## Y7Rh2Te2 (Imm2, orthorhombic), (0 1 0) facet
DFT (r2SCAN) results
surface energy: 0.86 J/m2

## TlThN (P4/nmm, tetragonal), (1 0 2) facet
DFT (r2SCAN) results
surface energy: 0.80 J/m2

## hexagonal rhodium monoboride, (10-11) facet
DFT (r2SCAN) results
surface energy: 2.03 J/m2

## LiMgF3 (R3c), (11-23) surface
DFT (r2SCAN) results
surface energy: 0.89 J/m2

## ScGa15Te8Se32 (I-4, tetragonal), (1 0 1) facet
DFT (r2SCAN) results
surface energy: 0.32 J/m2

## Pb9TiO11 (P4, tetragonal), (0 0 1) facet
r²SCAN+rVV10 results
surface energy: 0.20 J/m2

## Rb5YO4 (Pmmn), (001) surface
DFT (r2SCAN) results
surface energy: 0.35 J/m2

## BeGa2SiN4 (I-42m, tetragonal), (1 1 2) facet
DFT (r2SCAN) results
remark: may be polar
surface energy: 2.81 J/m2

## SrSnS3 (Pnma), (001) surface
r²SCAN+rVV10 results
surface energy: 0.58 J/m2

## MnRhGe (Ima2, orthorhombic), (1 2 1) facet
DFT (r2SCAN) results
surface energy: 1.62 J/m2

## MnFeCo2P2 (Pmc21, orthorhombic), (0 1 1) facet
DFT (r2SCAN) results
surface energy: 1.81 J/m2

## AuSi (Pnma, orthorhombic), (1 0 1) facet
r²SCAN+rVV10 results
surface energy: 0.99 J/m2

## Ag8BiMg16Ga7Te32 (I-42m, tetragonal), (1 0 1) facet
DFT (r2SCAN) results
surface energy: 0.38 J/m2

## Be2Sn2AsP3 (C2, monoclinic), (2 0 -1) facet
DFT (r2SCAN) results
remark: may be polar
surface energy: 1.06 J/m2

## CrMnPt6 (P4/mmm, tetragonal), (1 1 2) facet
DFT (r2SCAN) results
surface energy: 1.78 J/m2

## In2AlP3 (I-4m2, tetragonal), (1 1 6) facet
r²SCAN+rVV10 results
surface energy: 0.92 J/m2

## SrPdCd4 (Cmcm, orthorhombic), (1 1 2) facet
DFT (r2SCAN) results
surface energy: 0.66 J/m2

## AlB15As8P8 (C2), (22-1) surface
DFT (r2SCAN) results
remark: may be polar
surface energy: 1.59 J/m2

## rhombohedral bismuth selenide, (01-15) facet
r²SCAN+D4 results
surface energy: 0.41 J/m2

## Ni4Ta2O9 (P-3c1), (10-10) surface
DFT (r2SCAN) results
surface energy: 1.20 J/m2

## Bi8CoIn3Nb4O28 (P2, monoclinic), (1 0 -1) facet, no spin
DFT (r2SCAN) results
surface energy: 0.91 J/m2

## Mg4AuTi5O16 (P1, triclinic), (0 0 1) facet
DFT (r2SCAN) results
remark: perhaps lowered by a distortion
surface energy: 0.92 J/m2

## Nb3Sb2Te5 (P42/mnm), (101) surface
DFT (r2SCAN) results
remark: may be polar
surface energy: 0.85 J/m2

## CdIn2SeS3 (Imm2, orthorhombic), (2 1 1) facet
DFT (r2SCAN) results
surface energy: 0.48 J/m2